{"compound": "interstitial H near the HfSiO4/Si(001) interface", "system": "0.1 Å into the Si from interface 1, the upper (001) face of Si against HfSiO4, bonded to 1 O at charge +1, bonded to 1 Si at charge -1", "method": "HISS", "remark": "one site in one model; includes a wider rearrangement of the stack; not converged with the cell's size; its depth differs with its charge; the same calculation in HSE06 missed its lab check", "(+1/-1) charge transition level above the Si VBM [eV]": 1.35}
{"compound": "O vacancy with added 2 H near the interface of Hf0.5Zr0.5O2/SiO2 on Si(001)", "system": "0.1 Å into the amorphous SiO2 from interface 2, the first interface of SiO2 with Hf0.5Zr0.5O2", "method": "HISS", "remark": "one site in one model; the same calculation in HSE06 missed its lab check", "(+2/0) charge transition level above the Si VBM [eV]": 0.52}
{"compound": "Si vacancy near the interface of SiO2 on Si(001) under 1.5% biaxial tension", "system": "2.1 Å into the Si from interface 1, at a site bonded to 4 Si", "method": "HISS", "remark": "one site in one model; the defect moves or rebonds away from this site; includes a wider rearrangement of the stack; its rebonding leaves an atom further out short of a bond; the same calculation in HSE06 missed its lab check", "(0/-1) charge transition level above the Si VBM [eV]": 0.78}
{"compound": "missing Si atom close to the Si4O5N2/Si(001) heterointerface", "system": "3.4 Å into the Si from interface 1", "method": "DFT (r2SCAN)", "remark": "one site in one model; one charge is only metastable; the defect moves or rebonds away from this site; a nearby site is lower; a lower state of another sort isn't counted; the same calculation in HSE06 missed its lab check", "(-2/-3) charge transition level above the Si VBM [eV]": 1.14}
{"compound": "P replacing Si near the interface of Si3N4 on Si(001)", "system": "1.2 Å into the Si from interface 1", "method": "HISS", "remark": "one site in one model; one charge is only metastable; the same calculation in HSE06 missed its lab check", "(+1/0) charge transition level above the Si VBM [eV]": 1.68, "(+1/-1) charge transition level above the Si VBM [eV]": 1.64, "(0/-1) charge transition level above the Si VBM [eV]": 1.60}